Simulation summary

DFT (r2SCAN) gives Ta₄NbB₆ (Cmmm, #65) a bare Drude plasma energy of 5.19 eV, a minimum Drude plasma frequency over polarization directions of 4.91 eV, a lowest plasmon energy of 23.60 eV, a −Re(ε)/Im(ε) at a wavelength of 633 nm of 0.07, an absorptance averaged over the solar spectrum in the opaque limit of 40 % and a visible light transmission (VLT) through a 10 nm film of 24 %.
DFT (r2SCAN) gives BaAgIn₂Ga (I4mm, #107) a bare Drude plasma energy of 5.21 eV, a minimum Drude plasma frequency over polarization directions of 4.57 eV, a lowest plasmon energy of 10.62 eV, a −Re(ε)/Im(ε) at a wavelength of 633 nm of 0.38, an absorptance averaged over the solar spectrum in the opaque limit of 39 % and a visible light transmission (VLT) through a 10 nm film of 26 %.
DFT (r2SCAN) gives Pd₈Au₂In (C2/m, #12) a bare Drude plasma energy of 4.40 eV, a minimum Drude plasma frequency over polarization directions of 3.94 eV, a −Re(ε)/Im(ε) at a wavelength of 633 nm of 0.55, an absorptance averaged over the solar spectrum in the opaque limit of 32 %, a visible light transmission (VLT) through a 10 nm film of 26 % and a hyperbolic spectral bandwidth Δ(ħω) of 0.00 eV.
DFT (r2SCAN) gives NbPt₆Ag (P4/mmm, #123) a bare Drude plasma energy of 4.60 eV, a minimum Drude plasma frequency over polarization directions of 3.96 eV, an absorptance averaged over the solar spectrum in the opaque limit of 35 %, a visible light transmission (VLT) through a 10 nm film of 9 %, a hyperbolic spectral bandwidth Δ(ħω) of 0.00 eV and an absorptive part ε2 of the interband dielectric function averaged from 800 to 2500 nm of 43.
DFT (r2SCAN) gives ScPd₃Pt (C2/m, #12) a bare Drude plasma energy of 3.74 eV, a minimum Drude plasma frequency over polarization directions of 3.23 eV, a −Re(ε)/Im(ε) at a wavelength of 633 nm of 0.01, an absorptance averaged over the solar spectrum in the opaque limit of 40 %, a visible light transmission (VLT) through a 10 nm film of 21 % and a hyperbolic spectral bandwidth Δ(ħω) of 0.00 eV.
DFT (r2SCAN) gives Sr₂RhIrAl₄ (Amm2, #38) a bare Drude plasma energy of 4.18 eV, a minimum Drude plasma frequency over polarization directions of 2.13 eV, a lowest plasmon energy of 13.60 eV, a −Re(ε)/Im(ε) at a wavelength of 633 nm of 0.80, an absorptance averaged over the solar spectrum in the opaque limit of 41 % and a visible light transmission (VLT) through a 10 nm film of 49 %.
DFT (r2SCAN) predicts that BaAu₄ (I4/mmm, #139) has a bare Drude plasma energy of 3.91 eV, a minimum Drude plasma frequency over polarization directions of 2.33 eV, a −Re(ε)/Im(ε) at a wavelength of 633 nm of 0.54, an absorptance averaged over the solar spectrum in the opaque limit of 44 %, a visible light transmission (VLT) through a 10 nm film of 42 % and a hyperbolic spectral bandwidth Δ(ħω) of 0.19 eV.
DFT (r2SCAN) gives Au₄InSn₅ (Immm, #71) a bare Drude plasma energy of 5.26 eV, a minimum Drude plasma frequency over polarization directions of 4.74 eV, a lowest plasmon energy of 11.70 eV, a −Re(ε)/Im(ε) at a wavelength of 633 nm of 1.1, an absorptance averaged over the solar spectrum in the opaque limit of 25 % and a visible light transmission (VLT) through a 10 nm film of 22 %.
DFT (r2SCAN) gives Sc₃Zr₈ (C2/m, #12) a bare Drude plasma energy of 3.07 eV, a minimum Drude plasma frequency over polarization directions of 2.94 eV, a lowest plasmon energy of 7.48 eV, a −Re(ε)/Im(ε) at a wavelength of 633 nm of 0.36, an absorptance averaged over the solar spectrum in the opaque limit of 37 % and a visible light transmission (VLT) through a 10 nm film of 28 %.
DFT (r2SCAN) predicts that YSc₂InO (P4/mmm, #123) has a bare Drude plasma energy of 3.62 eV, a minimum Drude plasma frequency over polarization directions of 3.57 eV, a lowest plasmon energy of 8.88 eV, a −Re(ε)/Im(ε) at a wavelength of 633 nm of 0.14, an absorptance averaged over the solar spectrum in the opaque limit of 49 % and a visible light transmission (VLT) through a 10 nm film of 25 %.
DFT (r2SCAN) predicts that MgSc₈S₄ (I4/m, #87) has a bare Drude plasma energy of 2.09 eV, a minimum Drude plasma frequency over polarization directions of 1.94 eV, a lowest plasmon energy of 12.42 eV, an absorptance averaged over the solar spectrum in the opaque limit of 49 %, a visible light transmission (VLT) through a 10 nm film of 37 % and a hyperbolic spectral bandwidth Δ(ħω) of 0.00 eV.
DFT (r2SCAN) gives PtAu3 (R-3m) a bare Drude plasma energy of 7.27 eV, a minimum Drude plasma frequency over polarization directions of 6.76 eV, a −Re(ε)/Im(ε) at a wavelength of 633 nm of 0.65, an absorptance averaged over the solar spectrum in the opaque limit of 28 %, a visible light transmission (VLT) through a 10 nm film of 31 % and an absorptive part ε2 of the interband dielectric function averaged from 800 to 2500 nm of 28.
DFT (r2SCAN) predicts that PuNiAs (P6₃/mmc, #194) has a bare Drude plasma energy of 1.57 eV, a lowest plasmon energy of 15.27 eV, an absorptance averaged over the solar spectrum in the opaque limit of 53 %, a visible light transmission (VLT) through a 10 nm film of 31 %, a hyperbolic spectral bandwidth Δ(ħω) of 0.00 eV and an absorptive part ε2 of the interband dielectric function averaged from 800 to 2500 nm of 20.
DFT (r2SCAN) predicts that Y₃ZnAl₃Ge₂ (P6̄2m, #189) has a bare Drude plasma energy of 2.84 eV, a minimum Drude plasma frequency over polarization directions of 2.70 eV, a lowest plasmon energy of 14.90 eV, an absorptance averaged over the solar spectrum in the opaque limit of 44 %, a visible light transmission (VLT) through a 10 nm film of 16 % and a hyperbolic spectral bandwidth Δ(ħω) of 0.00 eV.
DFT (r2SCAN) gives BaPt₂In₂ (I4/mmm, #139) a bare Drude plasma energy of 4.61 eV, a minimum Drude plasma frequency over polarization directions of 3.58 eV, a lowest plasmon energy of 9.53 eV, a −Re(ε)/Im(ε) at a wavelength of 633 nm of 0.94, an absorptance averaged over the solar spectrum in the opaque limit of 37 % and a visible light transmission (VLT) through a 10 nm film of 43 %.
DFT (r2SCAN) predicts that La₂ZrAg (P4/mmm, #123) has a bare Drude plasma energy of 3.47 eV, a minimum Drude plasma frequency over polarization directions of 3.19 eV, a lowest plasmon energy of 11.18 eV, a −Re(ε)/Im(ε) at a wavelength of 633 nm of 0.64, an absorptance averaged over the solar spectrum in the opaque limit of 33 % and a visible light transmission (VLT) through a 10 nm film of 25 %.
DFT (r2SCAN) predicts that ScIr₂PdB (P4/mmm, #123) has a bare Drude plasma energy of 2.07 eV, a minimum Drude plasma frequency over polarization directions of 1.98 eV, a lowest plasmon energy of 14.20 eV, an absorptance averaged over the solar spectrum in the opaque limit of 47 %, a visible light transmission (VLT) through a 10 nm film of 21 % and a hyperbolic spectral bandwidth Δ(ħω) of 0.00 eV.
DFT (r2SCAN) predicts that Ag₂Zn₂Al (C2/c, #15) has a bare Drude plasma energy of 7.91 eV, a minimum Drude plasma frequency over polarization directions of 7.70 eV, a lowest plasmon energy of 12.21 eV, a −Re(ε)/Im(ε) at a wavelength of 633 nm of 0.08, an absorptance averaged over the solar spectrum in the opaque limit of 28 % and a visible light transmission (VLT) through a 10 nm film of 14 %.
DFT (r2SCAN) predicts that LiAu₅ (Cmmm, #65) has a bare Drude plasma energy of 7.02 eV, a minimum Drude plasma frequency over polarization directions of 6.83 eV, a −Re(ε)/Im(ε) at a wavelength of 633 nm of 1.9, an absorptance averaged over the solar spectrum in the opaque limit of 25 %, a visible light transmission (VLT) through a 10 nm film of 46 % and a hyperbolic spectral bandwidth Δ(ħω) of 0.00 eV.
DFT (r2SCAN) gives Mg₃AuGa₃ (C2/m, #12) a bare Drude plasma energy of 5.47 eV, a minimum Drude plasma frequency over polarization directions of 4.06 eV, a lowest plasmon energy of 12.82 eV, a −Re(ε)/Im(ε) at a wavelength of 633 nm of 0.15, an absorptance averaged over the solar spectrum in the opaque limit of 30 % and a visible light transmission (VLT) through a 10 nm film of 15 %.
DFT (r2SCAN) gives Y4Pd3Al (Pmm2) a bare Drude plasma energy of 3.11 eV, a minimum Drude plasma frequency over polarization directions of 1.96 eV, a lowest plasmon energy of 12.11 eV, a −Re(ε)/Im(ε) at a wavelength of 633 nm of 0.27, an absorptance averaged over the solar spectrum in the opaque limit of 40 % and a visible light transmission (VLT) through a 10 nm film of 34 %.
DFT (r2SCAN) gives Y₂PdAl₈ (P4/mmm, #123) a bare Drude plasma energy of 5.00 eV, a minimum Drude plasma frequency over polarization directions of 3.14 eV, a lowest plasmon energy of 15.18 eV, an absorptance averaged over the solar spectrum in the opaque limit of 41 %, a visible light transmission (VLT) through a 10 nm film of 16 % and a hyperbolic spectral bandwidth Δ(ħω) of 0.00 eV.
DFT (r2SCAN) gives Ca₄AuGa (C2/c, #15) a bare Drude plasma energy of 2.58 eV, a minimum Drude plasma frequency over polarization directions of 2.22 eV, a lowest plasmon energy of 10.32 eV, a −Re(ε)/Im(ε) at a wavelength of 633 nm of 0.84, an absorptance averaged over the solar spectrum in the opaque limit of 35 % and a visible light transmission (VLT) through a 10 nm film of 44 %.
DFT (r2SCAN) gives Ni₉Zn₂Ga (P4/mmm, #123) a bare Drude plasma energy of 4.64 eV, a minimum Drude plasma frequency over polarization directions of 4.38 eV, a −Re(ε)/Im(ε) at a wavelength of 633 nm of 0.54, an absorptance averaged over the solar spectrum in the opaque limit of 31 %, a visible light transmission (VLT) through a 10 nm film of 23 % and a hyperbolic spectral bandwidth Δ(ħω) of 0.00 eV.